Compound	Space group	Theory	Result
Li8Cr	I4/mmm, #139	DFT (r2SCAN)	density 1.002 g/cm³; mean distance to the nearest neighbour 2.966 Å; lattice constant a 9.131 Å; lattice constant c 4.276 Å; mean distance from the Li site to its 12 nearest neighbours 3.044 Å
AgPdN2	P63/mmc, #194	DFT (r2SCAN)	density 8.002 g/cm³; mean distance to the nearest neighbour 2.051 Å; lattice constant a 3.058 Å; lattice constant c 12.42 Å; mean distance from the N site to its 4 nearest neighbours 2.055 Å
PdTaSi	Pnma, #62	DFT (PBEsol)	density 11.84 g/cm³; mean distance to the nearest neighbour 2.484 Å; lattice constant a 6.398 Å; lattice constant b 3.730 Å; lattice constant c 7.418 Å; mean distance from the Ta site to its 15 nearest neighbours 2.952 Å
RbNaLi2Se2	P4mm	DFT (PBEsol)	density 3.208 g/cm³; mean distance to the nearest neighbour 2.783 Å; lattice constant a 4.317 Å; lattice constant c 7.782 Å; mean distance from the Se site to its 4 nearest neighbours 2.607 Å